{"compound": "ordered Mg0.2Hg0.4Zn0.4Te", "space_group": "R3m, no. 160", "system": "Sb_Hg center (site 1 of 2), sublattice concentration 1/8", "method": "HSE06", "remark": "doubtful: it includes the strain energy of another functional's geometry", "substitution energy [eV]": 2.2}
{"compound": "In3Al4As4Sb3", "space_group": "Cm", "system": "Ge substituting for Al (site 4 of 4), 1 in 12", "method": "vdW-DF-cx", "remark": "doubtful: it includes the strain energy of another functional's geometry", "substitution energy [eV]": 1.0}
{"compound": "Ca9Sn3O2", "space_group": "P-3m1, no. 164", "system": "Sr_Ca center (14-fold site), sublattice concentration 1/18", "method": "SevenNet-0 (machine-learned potential)", "substitution energy [eV]": 0.2}
{"compound": "stannite Cu2CdGeTe4", "system": "Ga_Cd center, sublattice concentration 1/5", "method": "PBEsol", "remark": "doubtful", "substitution energy [eV]": 0.3}
{"compound": "ZrTa2NbN4", "space_group": "P4mm, no. 99", "system": "Sn_Zr center, sublattice concentration 1/4", "method": "r²SCAN", "substitution energy [eV]": 6.5}
{"compound": "ordered In0.4Al0.6P0.6As0.4", "space_group": "Imm2, no. 44", "system": "Sn_Al center (site 2 of 3), sublattice concentration 1/15", "method": "r²SCAN", "substitution energy [eV]": 2.3}
{"compound": "YInGeS4", "space_group": "P21, no. 4", "system": "Zr_Y center, sublattice concentration 1/4", "method": "LDA", "remark": "doubtful: it includes the strain energy of another functional's geometry", "substitution energy [eV]": 1.9}
{"compound": "AgAs2", "space_group": "P21/c, no. 14", "system": "Au_Ag center, sublattice concentration 1/8", "method": "HSE06", "substitution energy [eV]": 0.1}
{"compound": "MoSn2", "space_group": "I4/mcm, no. 140", "system": "Ge_Sn center, sublattice concentration 1/16", "method": "PBEsol", "substitution energy [eV]": 0.2}
{"compound": "MoVSn2S8", "space_group": "P3m1, no. 156", "system": "Br_S center (site 2 of 8), sublattice concentration 1/32", "method": "SevenNet-l3i5 (machine-learned potential)", "remark": "doubtful: it includes the strain energy of another functional's geometry", "substitution energy [eV]": -0.4}
{"compound": "ScHfRhZn", "space_group": "P4mm", "system": "Li substituting for Zn, 1 in 8", "method": "PET-OMat-S (machine-learned potential)", "substitution energy [eV]": 0.9}
{"compound": "Ta3Al2C", "space_group": "P4132, no. 213", "system": "Mo_Ta center, sublattice concentration 1/12", "method": "PBEsol", "remark": "doubtful", "substitution energy [eV]": 0.5}